DFT results

trigonal H2Cd2O3 (space group #164) | HSE06+D3(BJ) | min. optical phonon freq. at Γ (imag. as negative): 70.75 cm-1
tetragonal hafnium molybdenum germanide (HfMo5Ge2) (space group #115) | r2SCAN+SOC | D(E) averaged from about 0.2 eV below to about 0.2 eV above EF: 0.457 states/eV per atom
antiperovskite Ca3AuN, uniaxial [001] strain of +1.2% | HSE | D(E) averaged from about 0.2 eV below to about 0.2 eV above EF: 0.441 states/eV per atom | energy relative to the unstrained structure: 0.900 meV atom⁻¹ | uniaxial stress σ (positive in tension): 1.068 GPa
HgCd2S2Te (space group P3m1) | PET-MAD-S 1.6 (machine-learned potential) | volume per atom: 29 Å^3/atom